DFT results

Cu2CdSnTe4(101)/germanium selenide (001); r2SCAN+rVV10 with HSE06 band edges; valence-band offset (Cu2CdSnTe4 minus GeSe): -0.00773 eV; conduction-band offset (Cu2CdSnTe4 minus GeSe): -0.827 eV
AlGaN2(010) [wurtzite (10-10)]/hexagonal gallium nitride (10-10); r2SCAN+rVV10 with HSE06 band edges; valence-band offset (AlGaN2 minus GaN): -0.434 eV; conduction-band offset (AlGaN2 minus GaN): 0.755 eV